Computed values

| Formula | Symmetry | Method | Mixing energy relative to VCl3 and AlCl3 in the R-3c structure [meV atom⁻¹] | Poisson's ratio (Hill) | Longitudinal acoustic velocity (polycrystalline average) [km s⁻¹] | Transverse acoustic velocity vT in polycrystalline form [km s⁻¹] | Debye characteristic temperature from elastic data [K] |
|---|---|---|---|---|---|---|---|
| AlVCl6 | #148 | DFT (PBEsol) | 21.30 | 0.178 | 5.277 | 3.302 | 397.6 |